According to MACE-MPA-0 (machine-learned potential), CdCuO₄Sn₂ (#44) (remark: doubtful: it relaxed to a cell whose proportions differ from the given one's by over 8%) has a lowest zone-center optical phonon frequency (negative if imaginary) of 60.24 cm-1.

At the CHGNet 0.3.0 (machine-learned potential) level, ordered Sn₀.₅Ge₀.₅O₂ (#65) (+0.5% uniaxial strain parallel to [100]) shows a lowest zone-center optical phonon frequency (negative if imaginary) of 103.0 cm-1.

At the PET-OMat-S (machine-learned potential) level, MoO₈Ta₂Ti (#44) shows a lowest zone-center optical phonon frequency (negative if imaginary) of 108.4 cm-1.

According to GFN1-xTB (tight binding), In3Ga2AlN6 (Cm) has a lowest zone-center optical phonon frequency (negative if imaginary) of 66.92 cm-1.

According to PET-OMat-S (machine-learned potential), Co₅Ge₂Ni₃Si₂ (#25) has a lowest zone-center optical phonon frequency (negative if imaginary) of -92.48 cm-1.

According to GFN1-xTB (tight binding), GaN (+3.6% (0001) biaxial strain, out-of-plane dimension fixed) has a lowest zone-center optical phonon frequency (negative if imaginary) of 96.12 cm-1.

According to MACE-MPA-0 (machine-learned potential), TiNb3 (P2/m) has a lowest zone-center optical phonon frequency (negative if imaginary) of 107.8 cm-1.

According to PET-OMAD-S (machine-learned potential), AlBi₂Tl (#123) has a lowest zone-center optical phonon frequency (negative if imaginary) of -29.59 cm-1.